First-principles data

Formula  Symmetry  Theory  Remark  ΔE_f [eV/atom]
Pb₅HgTe₆  P6̄m2  MACE-MPA-0 (machine-learned potential)  -  -0.3
Fe₃Co₄Pt  Cmmm  MACE-MPA-0 (machine-learned potential)  -  0.0
Be₂TeS  P4̄m2  AM05  -  -0.5
VNb₂TaS₈  Cmmm  r2SCAN  doubtful: it includes the strain energy of another functional's geometry  -1.1